First-principles data

We ran HSEsol on ScPd$_2$Cu (100) (I4/mmm) (6.0 Å film) and found that its electron work function is 4.03 eV. We ran DFT (PBEsol) on Sc$_5$SiTe$_4$ (100) (I4/m) (18.2 Å film) and found that its electron work function is 3.34 eV. When a slab cut parallel to the (110) plane of Co$_2$PtAl$_3$ (about 8 Å thick (on the ordered crystal's own axes)) is calculated with DFT (PBEsol), the electron work function is 5.00 eV. We ran DFT-LDA on VWMo$_2$Si$_8$ (010) (Cmm2) (11.7 Å film) and found that its electron work function is 4.56 eV. We ran SG4 on Sc$_2$NiIn$_2$Sn$_4$ (100) (Cmmm) (8.5 Å film) and found that its electron work function is 4.09 eV. We ran r2SCAN meta-GGA on Ta$_2$Ti$_3$C$_5$ (001) (Immm) (7.7 Å film) and found that its electron work function is 3.72 eV. We ran r²SCAN+SOC on Nb$_6$VPd (100) (I4/mmm) (11.4 Å film) and found that its electron work function is 4.37 eV. When Y$_7$Pd$_2$Se$_2$ (010) (Imm2) (22.7 Å film) is calculated with MS-PBEl, the electron work function is 3.45 eV. We ran DFT-LDA on Ag$_2$Cu$_7$Al$_3$ (010) (Imm2) (16.6 Å film) and found that its electron work function is 4.72 eV. We ran r²SCAN+D3(BJ) on the (100) surface of VPdAu (I4mm) (11.0 Å film) and found that its electron work function is 4.48 eV. When Ir$_2$Co$_5$ (11$\bar{2}$0) (R$\bar{3}$m) (3.9 Å film) is calculated with r2SCAN meta-GGA, the electron work function is 4.49 eV. When Hf$_2$IrPd (001) (C2/m) (19.9 Å film) is calculated with HSE06 hybrid DFT, the electron work function is 4.24 eV. When Sr$_8$Ag (100) (I4/mmm) (6.8 Å film) is calculated with DFT (PBEsol), the electron work function is 2.73 eV. We ran r2SCAN meta-GGA on PtPd$_5$ (11$\bar{2}$0) (P$\bar{6}$m2) (6.8 Å film) and found that its electron work function is 4.78 eV. When the (10-10) surface of Mg3Y3Zn2Al (P-62m) (19.7 Å film) is calculated with HSE06 hybrid DFT, the electron work function is 3.16 eV. We ran HSE06 hybrid DFT on a slab cut parallel to the (001) plane of AuCuIn (about 14 Å thick (on the ordered crystal's own axes), with Sn for the outermost In) (remark: doubtful) and found that its electron work function is 4.48 eV. When CrB-type HfAl (110) (9.3 Å film) is calculated with r2SCAN meta-GGA, the electron work function is 3.12 eV. We ran vdW-DF-cx on a (100) film of SrPd2Si2 (about 8 Å thick, with Cu for the outermost Pd) and found that its electron work function is 3.45 eV. When MgYNi$_2$Si$_2$ (10$\bar{1}$0) (P$\bar{3}$m1) (17.4 Å film) is calculated with HSE06 hybrid DFT, the electron work function is 4.68 eV. We ran MGGAC on WTiSiGe$_3$ (100) (C2) (10.5 Å film) and found that its electron work function is 4.63 eV. We ran HSE06 hybrid DFT on TiPdIn (10$\bar{1}$0) (P6$_3$/mmc) (16.0 Å film) and found that its electron work function is 4.79 eV. We ran r2SCAN meta-GGA on the (010) surface of Rh5Sn (C2/m) (5.8 Å film) and found that its electron work function is 4.92 eV. When Co$_3$Al$_4$ (11$\bar{2}$0) (R3m) (6.8 Å film) is calculated with r2SCAN meta-GGA (remark: doubtful), the electron work function is 4.27 eV. We ran vdW-DF-C09 on Y$_2$RhGa$_3$ (10$\bar{1}$0) (P6$_3$/mmc) (4.7 Å film) and found that its electron work function is 2.58 eV. When MgPtGa$_3$ (100) (I4mm) (7.6 Å film) is calculated with DFT (PBEsol), the electron work function is 3.84 eV. When LiYCu$_2$P$_2$ (10$\bar{1}$0) (P$\bar{3}$m1) (3.4 Å film) is calculated with optB88-vdW, the electron work function is 4.00 eV. We ran HISS on TiCuAl$_2$ (11$\bar{2}$0) (R$\bar{3}$m) (4.2 Å film) and found that its electron work function is 3.98 eV. We ran BEEF-vdW on HfIr$_5$Al$_4$ (110) (P4/mmm) (4.2 Å film) and found that its electron work function is 4.91 eV. We ran DFT (PBEsol) on Hf$_3$Ti$_2$TaN$_6$ (010) (C2/m) (9.3 Å film) and found that its electron work function is 3.26 eV. When Ca$_4$Ga$_2$Al (10$\bar{1}$1) (R$\bar{3}$m) (13.1 Å film) is calculated with PBEsol+D3(BJ), the electron work function is 2.97 eV. We ran SOGGA on IrCo$_2$Pt (11$\bar{2}$0) (R$\bar{3}$m) (4.0 Å film) and found that its electron work function is 4.76 eV. When a slab cut parallel to the (110) plane of MgZr$_2$Pt (about 12 Å thick, with Ca for the outermost Mg) is calculated with DFT (PBEsol), the electron work function is 3.23 eV.